{"formula": "novgorodovaite (CaCH₂O₃Cl)", "case": "La dopant on a Ca site (La_Ca), on 1 of 4 sublattice sites", "xc": "DFT (r2SCAN)", "lattice constant a [Å]": 9.851, "lattice constant b [Å]": 7.314, "lattice constant c [Å]": 7.054, "mean distance from the doped site to its 6 nearest neighbours [Å]": 2.512, "change in volume per atom [%]": 2.468}